First-principles data

compound & space group & case & method & computed bandgap [eV] & expt. \\
\hline
NbMoS2Se2 & #187 & constrained to the MoVS2Se2 lattice & HSE06+D3(BJ) & 0.00 & - \\
AlScYN3 & #156 & [1-100] axis strained by +2.4%, remaining dimensions unchanged & LDA & 0.22 & - \\
AlGaTeS & #156 & (0001) in-plane biaxial strain of -1.6% & LDA & 0.46 & - \\
SnSrO3 & #12 & - & HSE06 & 3.89 & SnSrO3 (perovskite, Pnma): optical gap 4.06 eV \\